crystal	symmetry	system	theory	remark	result
ZnInGaO4	R3m	Be on Zn's site	HSE06	this charge state isn't settled	nearest-neighbor Be-O distance (charge state +3) 1.60 Å; off-center displacement of Be (charge state +3) 0.71 Å; nearest-neighbor Be-O distance (charge state 0) 1.72 Å; off-center displacement of Be (charge state 0) 0.05 Å
In-Zn-O in the amorphous phase (In:Zn at. ratio 1:2)	-	O atom (bonded to 2 In and 2 Zn; 3.70 Å from the defect) at an O vacancy (charge 0; the missing O was bonded to 1 In and 3 Zn; nearest metals In at 1.9 Å, Zn at 2.0 Å, Zn at 2.5 Å, Zn at 2.6 Å and Zn at 3.3 Å)	r²SCAN	such values missed their lab check; a learned potential made the glass; the structure isn't a minimum in HSE06; includes a lasting rearrangement of the glass	¹⁷O C_Q 2.88 MHz; η (EFG) 0.30
dissociative electron ionisation of an isolated NbF$_{4}$(NCO) molecule giving neutral NbF$_{3}$(NCO), F⁺ and 2 outgoing electrons	-	-	B2GP-PLYP-D3(BJ)//ωB97X-D3(BJ)	not checked against measurements	thermodynamic threshold (T = 0 K) 22.58 eV
rocksalt (RS) Al$_{0.75}$Sc$_{0.25}$N supercell with substitutional doping of 4.17 Zn per 100 cations and 4.17 O per 100 anions	-	0 GPa, Al$_{34}$Sc$_{12}$Zn$_{2}$N$_{46}$O$_{2}$ quasirandom supercell, single configuration	HSE06 on r2SCAN+rVV10 geometries	the same calculation in r2SCAN+rVV10 missed its lab check	ΔE vs. wurtzite (B4) 185.3 meV per formula unit
Mg-substituted wurtzite ZnO (50% cation-site substitution)	-	(0001) film, +1% biaxial strain, Zn$_{24}$Mg$_{24}$O$_{48}$ SQS cell, homogeneous polarization switching via the h-BN-like structure	LDA	-	P$_{sp}$ (half the switching charge along c) 77.6 μC/cm²
H-covered Si(100)-p(2×1) with all dimers doubly occupied (one H per dimer Si)	-	surface Si atom (bonded to H and 2 Si, and to O of the adsorbate; 0.1 Å above the adsorbate-free surface's top heavy atom) beside reacted CO2 (inserted into a surface Si-Si bond), surface concentration Γ = 0.85 nm⁻²	HSE06 ΔSCF on r2SCAN+rVV10 geometries	other products may be lower	binding energy E$_{b}$ of the silicon 2p3/2 level with respect to the vacuum level of the surface without adsorbates (calibrated to one measured line) 105.18 eV; Si 2p3/2 BE shift from the substrate signal 1.26 eV
beta-silicon nitride	P6$_{3}$/m	Hf atom occupying a Si lattice site, zero net charge	r2SCAN + T-matrix	not checked against measurements; this method makes the pure crystal's conductivity far too high	phonon frequency at the scattering resonance 2.7 THz
HfO$_{2}$/SiO$_{2}$ dielectric stack on the (001) surface of Si$_{0.75}$Ge$_{0.25}$ constrained in plane to the Si lattice constant	-	O atom (bonded to 2 Si at 1.65 to 1.66 Å with an angle of 148°; 1.7 Å from the defect's centre; 0.1 Å into the Si0.75Ge0.25 from the Si0.75Ge0.25/SiO2 interface at the channel's upper face) at a Si dangling bond (backed by one Ge, one O and one Si) (charge 0; spin moment 1 μB; 0.6 Å into the Si0.75Ge0.25 from the Si0.75Ge0.25/SiO2 interface at the channel's upper face) in a stack	HSE06 ΔSCF	atoms' shifts narrowly missed their lab check; one small model of the interface; the alloy is an ordered stand-in; the mean of any spin-split line; includes this model's interface dipole	ΔBE of O 1s (reference: mean line inside the a-SiO$_{2}$ on top of the channel, defect absent) -1.17 eV
InP(110)-supported Cu_4 cluster (bare support)	-	lowest-energy structure found, unreacted with the surface	rev-vdW-DF2	the same calculation in r2SCAN+rVV10 missed its lab check; an atom lies within the surface; may include a change of the surface itself; includes the cost of raising sunken adatoms to the surface; rests on an intact structure that is metastable against reacting with the surface	E_(N−1) + E$_{1}$ − E$_{N}$ (adsorbed clusters and isolated adatom) 0.96 eV
gaseous TiCp(NMe2)	-	name: (cyclopentadienyl)(dimethylamido)titanium	binary-encounter-Bethe (BEB) theory on Hartree-Fock orbitals with an ωB97M-V threshold	not checked against measurements; Hartree-Fock's electronic state may differ from DFT's	Maxwell-averaged electron ionisation rate coefficient ⟨σv⟩ at T$_{e}$ = 2 eV 1.4e-15 m³/s; Maxwell-averaged electron ionisation rate coefficient ⟨σv⟩ at T$_{e}$ = 3 eV 7.7e-15 m³/s; Maxwell-averaged electron ionisation rate coefficient ⟨σv⟩ at T$_{e}$ = 5 eV 3.8e-14 m³/s; Maxwell-averaged electron ionisation rate coefficient ⟨σv⟩ at T$_{e}$ = 10 eV 1.7e-13 m³/s
slab model of the orthorhombic Pca21 ZrO$_{2}$ (100) surface (free-standing, 6 cation layers)	-	polar axis c, 1×2 cell, bare, doped with 1 Al for Zr and 1 interstitial H per 51 Å² cell, dopants in the outermost cation layer	r2SCAN+rVV10	not checked against measurements; the doped film is only metastable	E$_{sol}$ (from α-Al2O3 and H$_{2}$O, releasing m-ZrO$_{2}$) -1.042 eV per Al; change in vacuum-level offset upon doping (face nearer the dopants minus far face) -0.01 eV
the reaction Ti(N(CH3)2)2CpN* → Ti(N(CH3)2)CpN* + N(CH3)2* on N/Ti-terminated TiN(100)	-	-	r2SCAN+rVV10//rev-vdW-DF2	the same calculation in rev-vdW-DF2 missed its lab check; the saddle has no imaginary mode on a rigid slab; the barrier may be too low, as DFT didn't follow the whole path	forward barrier E$_{a}$,fwd, referenced to the adsorbed reactant 0.48 eV